Calculated properties

the reaction 2 WOF4(g) + 3/4 Si2H6(g) → W(s) + WO2F2(g) + 3/2 SiF4(g) + 9/4 H2(g) was studied in CCSD(T) with measured sublimation enthalpies, where its reaction enthalpy at 298 K equals -5.81 eV.
the reaction 2 Ni(iPr-amd)2(g) + 7 Al(CH3)3(g) → Ni2Al3(s) + 4 Al(iPr-amd)(CH3)2(g) + 13 CH3(g) (iPr-amd: N,N'-diisopropylacetamidinate) was studied in ωB97M-V with measured sublimation enthalpies and rev-vdW-DF2's formation energy of the solid (remark: this method missed its lab check), where its reaction enthalpy at 298 K equals 10.72 eV.
the reaction 2 MoOCl4(g) + 2 SiH4(g) → MoSi2(s) + MoO2Cl2(g) + 3 Cl2(g) + 4 H2(g) was studied in ωB97M-V with measured sublimation enthalpies and rev-vdW-DF2's formation energy of the solid (remark: this method missed its lab check), where its reaction enthalpy at 298 K equals 2.76 eV.
the reaction PtF6(g) + 6 CH3CH2I(g) + 3 H2(g) → Pt(s) + 6 C2H4(g) + 6 HF(g) + 6 HI(g) was studied in ωB97M-V with measured sublimation enthalpies (remark: this method missed its lab check), where its reaction enthalpy at 298 K equals -5.71 eV.